Computed values

Q: What does GGA-PBEsol give for a freestanding sheet of ordered Hf$_{0.5}$Zr$_{0.5}$S$_{2}$ (in-plane ε$_{xx}$ = ε$_{yy}$ = +2%)?
A: The EA is 5.21 eV.

Task: estimate the r²SCAN+D3(BJ) result for a freestanding sheet of indium sulfide InS (uniaxial Δa/a$_{0}$ = +4.5%, with a the shortest lattice vector).
Answer: EA 4.49 eV

Task: estimate the vdW-DF2 result for a freestanding sheet of ordered In$_{0.75}$Ga$_{0.25}$Se$_{0.75}$S$_{0.25}$ (in-plane ε$_{xx}$ = ε$_{yy}$ = +2.4%) (remark: doubtful).
Answer: EA 4.90 eV

Q: What does HSE give for a freestanding sheet of ordered AlTe$_{0.5}$Se$_{0.5}$ (remark: doubtful)?
A: The EA is 3.45 eV.

Task: estimate the optB86b-vdW result for a sheet of HfTiS2Se2 (-0.8% biaxial strain in its plane).
Answer: EA 5.59 eV

Task: estimate the GGA-PBEsol result for a sheet of Bi4SeTe5 (+1.2% uniaxial strain in its plane, at right angles to a shortest lattice vector).
Answer: EA 4.65 eV

Q: What does GGA-PBE give for a freestanding sheet of ordered Bi$_{2}$Te$_{1.5}$Se$_{1.5}$ (in-plane ε$_{xx}$ = ε$_{yy}$ = +1.5%)?
A: The EA is 4.98 eV.

Q: What does r²SCAN+D3(BJ) give for a freestanding sheet of GaIn$_{2}$Bi$_{3}$Se$_{6}$Te$_{3}$ (remark: doubtful)?
A: The EA is 4.20 eV.

Task: estimate the GGA-PBE result for a freestanding sheet of ordered InSe$_{0.5}$S$_{0.5}$ (in-plane ε$_{xx}$ = ε$_{yy}$ = +0.5%) (remark: doubtful).
Answer: EA 4.53 eV

Task: estimate the GGA-PBE result for a freestanding sheet of ordered PbS$_{0.5}$Se$_{0.5}$ (uniaxial strain of +1% in the sheet plane, transverse to the shortest primitive vector) (remark: doubtful).
Answer: EA 3.01 eV

Q: What does GGA-PBE give for a freestanding sheet of lithium aluminum iodide LiAlI$_{4}$ (in the unit cell of LiFeI$_{4}$)?
A: The EA is 4.18 eV.

Task: estimate the GGA-PBEsol result for a freestanding sheet of tungsten sulfide WS$_{2}$ (in-plane ε$_{xx}$ = ε$_{yy}$ = +1.2%).
Answer: EA 4.01 eV

Task: estimate the GGA-PBEsol result for a freestanding sheet of GeC.
Answer: EA 2.83 eV

Task: estimate the LDA result for a freestanding sheet of CoPS$_{4}$.
Answer: EA 4.94 eV

Q: What does r²SCAN give for a freestanding sheet of BiSn$_{2}$PCl$_{2}$ (remark: doubtful)?
A: The EA is 4.09 eV.

Task: estimate the PBEsol+D3(BJ) result for a freestanding sheet of ordered GaSe$_{0.5}$S$_{0.5}$ (remark: doubtful).
Answer: EA 3.84 eV